compound, space group, theory, result
PtRh₅Y₆, #65, r²SCAN, N(EF) with SOC 0.47 per eV per atom; cohesive energy including spin-orbit coupling 5.59 eV per atom
AuAsTe, #8, r2SCAN+rVV10, N(EF) with SOC 0.25 per eV per atom
In₄Ir₄Gd₁₆O, #216, r²SCAN, N(EF) with SOC 0.63 per eV per atom
Ga₂CaSb₂, #194, r2SCAN+rVV10, N(EF) with SOC 0.04 per eV per atom
TlMo6Se8, R-3, r²SCAN, N(EF) with SOC 0.59 per eV per atom
Ca3Au5Ga6, Pmmn, r²SCAN, N(EF) with SOC 0.35 per eV per atom
Al₅Pt₃Sr, #63, r²SCAN, N(EF) with SOC 0.36 per eV per atom
Hf₃ScC₄, #13, r²SCAN, N(EF) with SOC 0.28 per eV per atom; cohesive energy including spin-orbit coupling 7.49 eV per atom